DFT results

Q: What does DFT-r2SCAN give for GaInAlN3 in Imm2?
A: The calculated lowest direct band-gap energy E_dir is 1.891 eV.

Task: estimate the DFT-PBEsol result for GaCuSTe in R3m, #160 (-2% uniaxial strain along [0001]) (remark: doubtful: the gap is so narrow that the bands may be crossed or inverted).
Answer: calculated lowest direct band-gap energy E_dir 0.524 eV

Task: estimate the HSE06@PBE result for orthorhombic ZnSiN2 in Pna21, #33 (+1% biaxial strain in the (010) plane).
Answer: calculated lowest direct band-gap energy E_dir 4.838 eV

Task: estimate the DFT (LDA) result for BaCa2Sb2 in P-3m1.
Answer: calculated lowest direct band-gap energy E_dir 1.322 eV

Q: What does HSEsol give for GeHf5N8 in Pm, #6?
A: The calculated lowest direct band-gap energy E_dir is 2.352 eV.

Task: estimate the DFT (LDA) result for AlBNP in P3m1, #156 (-2% biaxial strain in the (0001) plane).
Answer: calculated lowest direct band-gap energy E_dir 1.289 eV

Task: estimate the DFT (LDA) result for Cd4SeTe3 in Pmm2, #25.
Answer: calculated lowest direct band-gap energy E_dir 0.451 eV

Q: What does DFT-HSE06 give for Cs2Tl2Br3F3 in R3m?
A: The calculated lowest direct band-gap energy E_dir is 3.189 eV.

Q: What does HSE06@PBE give for an ultrathin sheet of SnCaO2 (+0.8% biaxial strain in its plane)?
A: The calculated lowest direct band-gap energy E_dir is 2.728 eV.

Q: What does HSE06@PBE give for HfSiC2 in R3m, #160 (+1% uniaxial strain along [1-100])?
A: The calculated lowest direct band-gap energy E_dir is 2.123 eV.

Q: What does DFT-PBE give for SiGeO4 in P21, #4 (-3% biaxial strain in the (001) plane)?
A: The calculated lowest direct band-gap energy E_dir is 4.335 eV.

Q: What does DFT-PBEsol give for KLaTi2O6 in I-42m (+3% biaxial strain in the (001) plane)?
A: The calculated lowest direct band-gap energy E_dir is 1.778 eV.